Crystal  System  Functional  Remark  Zr 3d5/2 core-level shift with respect to the substrate line [eV]
bare monoclinic-phase ZrO$_2$ ($\bar{1}$11) substrate  surface Zr atom (bonded to H and 6 O; 1.3 Å below the adsorbate-free surface's top heavy atom) beside reacted SiHMe3 (split into C3H9Si (on O) and H (on Zr)), adsorbed at an areal density of 0.75/nm²  PBEsol ΔSCF on r2SCAN+rVV10 geometries  its lab check passed, but had no case like this; other products may be lower; less sure for a transition metal in a compound  -0.29